| Crystal | Space group | System | Method | Mean atomic volume [Å³/atom] |
|---|---|---|---|---|
| WAs2 | I4/mmm | - | MACE-MPA-0 (machine-learned potential) | 18 |
| B3 aluminum phosphide | - | -0.8% biaxial strain in the (110) plane | MACE-MPA-0 (machine-learned potential) | 20 |
| Ga<sub>2</sub>S<sub>2</sub>Te | I4<sub>1</sub>md | at 1 GPa | PET-OMat-S+D3(BJ) (machine-learned potential) | 24 |
| Mo<sub>4</sub>SSe<sub>7</sub> | P3m1 | +0.8% biaxial strain in the (0001) plane | PBE+D3(BJ) | 20 |